Simulation summary

Compound  Symmetry  System  Functional  Result
β-AgVO₃  Cm  Hᵢ  r²SCAN with HSE06 band edges  unpaired-spin count for q = +1 0.00; unpaired-spin count for q = 0 1
SrSiO3  P-1  N on O's site, site 2i at 0.44 0.69 0.86  r²SCAN with HSE06 band edges  unpaired-spin count for q = +1 0.00; unpaired-spin count for q = 0 1; unpaired-spin count for q = -1 0.00